DFT results

Q: What does LAK on r2SCAN geometries give for an O atom (bonded to 1 In and 2 Ga at 1.82 to 2.29 Å) in amorphous In-Ga mixed oxide with a molar In-to-Ga ratio of 3:1 (pristine, quenched model 5) (remark: such values missed their lab check; a learned potential made the glass)?
A: The ¹⁷O quadrupole coupling C_Q (eQV_zz/h) is 4.05 MHz.

Task: estimate the PBEsol on HSE06 geometries result for Ge on C's site next to a vacancy of C in C (Fd-3m) (charge +1, spin 1/2, about C2h symmetry, nucleus: C with 3 C at 1.51 to 1.53 Å and 1 Ge at 2.02 Å, with the most spin, mean of 2 alike).
Answer: isotropic ¹³C hyperfine coupling constant 60.8 MHz, b(¹³C) (where A∥ = a + 2b) 21.4 MHz and local spin population from Voronoi analysis 0.185 electrons

Q: What does DFT (r2SCAN) give for a Zn atom (bonded to 3 O; to 4 O without the defect; 2.57 Å from the defect) at an O vacancy with one H 4.3 Å away (charge -1; as H on metal; the missing O was bonded to 2 In and 2 Zn; the metals nearest to the vacant site are In at 1.7 Å, Zn at 1.9 Å, Zn at 2.0 Å, Zn at 2.6 Å and Zn at 3.3 Å) in amorphous In-Ga-Zn-O (In:Ga:Zn = 1:1:2) (remark: not checked against measurements; a learned potential made the glass; it may ionize in a larger cell; metals trap two of the electrons, and in HSE06 such forms are almost never as stable as charge +1; includes a lasting rearrangement of the glass; without the cell's charged background, about 0.2 eV higher per unit of positive charge; with the core hole its sign may differ)?
A: The initial-state contribution to the Zn 1s binding energy shift from the average over Zn atoms in the defect-free film is 0.67 eV and the initial-state contribution to the Zn 1s binding energy shift, referenced to the same atom with no defect present is 1.00 eV.

Task: estimate the rev-vdW-DF2 result for cyclo[CCHCHCHCH](ads) on NiAl(100), Al-terminated.
Answer: d_min(C–Al), adsorbate C to surface Al 2.01 Å, longest intra-adsorbate C-C bond length 1.45 Å and longest C–H bond in the adsorbed species 1.10 Å

Q: What does BEEF-vdW on rev-vdW-DF2 geometries give for an ordered monolayer of the carboxylic acid C12H24O2 (R-COOH → RCOO* + ½ H2, R = undecyl) on clean gold (111) surface (grafting density 5.49 molecules/nm², 2 per simulation cell) (remark: not checked against measurements; without the herringbone reconstruction)?
A: The grafting energy per molecule from the vapour onto the ungrafted surface (favourable when negative) is 0.10 eV and the work function of the surface without the monolayer is 5.37 eV.

Q: What does DFT (r2SCAN) give for an O atom (bonded to 3 In and 1 Zn; 3.62 Å from the defect) at an O vacancy (charge 0; the missing O was bonded to 1 In and 3 Zn; nearest metals In at 1.9 Å, Zn at 2.0 Å, Zn at 2.3 Å, Zn at 2.4 Å and In at 2.9 Å) in amorphous In-Zn mixed oxide with a molar In-to-Zn ratio of 1:1 (remark: not checked against measurements; a learned potential made the glass; it may ionize in a larger cell; with the core hole its sign may differ)?
A: The initial-state contribution to the O 1s binding energy shift from the average over O atoms in the defect-free film is -0.11 eV and the initial-state contribution to the O 1s binding energy shift, referenced to the same atom with no defect present is 0.03 eV.

Task: estimate the DFT (r2SCAN) result for bulk AlP (F-43m) in which S substitutes for 6.25% of the P (N_S = 1.5×10²¹ cm⁻³) (without spin-orbit coupling, periodic arrangement of neutral dopant atoms, undoped bulk r2SCAN cell dimensions) (remark: not checked against measurements).
Answer: penetration of the Fermi level into the conduction band 0.507 eV

Task: estimate the PBE0-D3(BJ)//ωB97X-D3(BJ) result for the gas-phase ligand exchange SnCl4 + SiH(CH3)3 → SnHCl3 + SiCl(CH3)3 (remark: not checked against measurements).
Answer: enthalpy of the singlet transition state relative to the separated reactants at 298 K 97.5 kJ/mol